First-principles data

Task: estimate the DFT-PBEsol result for an ordered substitutional alloy with Al occupying 1/8 of the In sites in InP [F-43m] (In7AlP8 (F-43m), uncharged cell, pure shear stress on (111) along [11-2], other stresses zero) (remark: not checked against measurements; earlier instabilities weren't tested).
Answer: theoretical strength in shear τth (first local maximum of the Cauchy stress) 4.12 GPa, shear strain (engineering) at peak stress 31.5 % and ideal shear strength change (τ_alloy − τ_host)/τ_host 3.6 %

Q: What does DFT-PBEsol give for AlTi2N [P6_3/mmc] (MAX phase, relaxed shear along [2-1-10] on (0001)) (remark: the same calculation in r2SCAN missed its lab check)?
A: The theoretical strength in shear τth (first local maximum of the Cauchy stress) is 13.6 GPa.

Q: What does DFT-r2SCAN give for RuO2 [P42/mnm] (rutile-type structure, in shear on (001) along [010], other stresses relaxed) (remark: this method missed its lab check)?
A: The theoretical strength in shear τth (first local maximum of the Cauchy stress) is 35.6 GPa and the ideal-strength-to-shear-modulus ratio is 0.290.